{"compound": "the reaction CH3C(C)CHC(CH3)CH2O* → CH3C(C)CHC(CH3)CHO* + H* on Ru(10-11)", "method": "RPBE//rev-vdW-DF2", "activation energy from the adsorbed reactant [eV]": 0.57}
{"compound": "dissociation of adsorbed N2H4 into adsorbed NH2NH and H on Mo(110) with 1.7 preadsorbed ethylbenzene molecules per nm²", "system": "1.75 nm² cell, PhEt: ethylbenzene", "method": "RPBE//rev-vdW-DF2", "remark": "the search may have missed a lower arrangement of the layer", "activation energy from the adsorbed reactant [eV]": 0.41, "reverse activation barrier from the separately adsorbed products [eV]": 1.72}